| crystal | method | remark | result |
|---|---|---|---|
| Mo monomer on Nb(110) | RPBE | the same calculation in r2SCAN+rVV10 missed its lab check on barriers | hopping diffusion barrier in the easiest direction 0.400 eV |
| single copper atom on the ruthenium (0001) surface covered by a full monolayer of hydrogen at fcc hollow sites | rev-vdW-DF2 | the same calculation in r2SCAN+rVV10 missed its lab check on barriers | hopping diffusion barrier in the easiest direction 0.255 eV |
| Au_1/α-Al₂O₃(0001) (adatom on the bare support) | HSE06//r2SCAN+rVV10 | the same calculation in r2SCAN+rVV10 missed its lab check on barriers | hopping diffusion barrier in the easiest direction 0.251 eV |
| single Ru adatom on clean TiC(100) | RPBE | the same calculation in r2SCAN+rVV10 missed its lab check on barriers | hopping diffusion barrier in the easiest direction 0.465 eV |
| a single Pd adatom on Pt(110) | r2SCAN+rVV10 | this method missed its lab check on barriers; the slab's magnetism may be an artefact | hopping diffusion barrier in the easiest direction 0.741 eV; hopping diffusion barrier in the second easiest direction 1.435 eV; barrier for exchange with a surface atom 0.871 eV |
| Ru monomer on a monolayer of Pt strained pseudomorphically to W(110) | r2SCAN+rVV10 | not checked against measurements; the added element's arrangement is assumed | hopping diffusion barrier in the easiest direction 0.531 eV |
| single molybdenum adatom on the bare NiSi(010) surface indexed in the Pnma setting with b as the smallest lattice parameter | RPBE | the same calculation in r2SCAN+rVV10 missed its lab check on barriers; the thin slab distorts; the surface is metastable, as it has a lower form | hopping diffusion barrier in the easiest direction 1.815 eV |
| Ru monomer on a monolayer of Ni strained pseudomorphically to Cu(111) | r2SCAN+rVV10 | not checked against measurements; the added element's arrangement is assumed | hopping diffusion barrier in the easiest direction 0.106 eV |